compound & space group & case & method & remark & result \\
\hline
monoclinic V$_{2}$CdCl$_{6}$ (vanadium cadmium chloride) & C2/m, #12 & two-dimensional structure, 2 layers thick & r²SCAN+rVV10 & not the ground state & calculated band-gap energy 2.13 eV \\
tetragonal Mn$_{3}$RhN (manganese rhodium nitride) & P$\bar{4}$m2, #115 & Al$_\text{Rh}$, 1/8 substitution & DFT-r2SCAN & - & lattice parameter along the a axis 3.948 angstrom; lattice parameter c 3.893 angstrom; average bond length at the dopant site (12 nearest neighbors) 2.816 angstrom; lattice volume change on a per-atom basis 0.330 % \\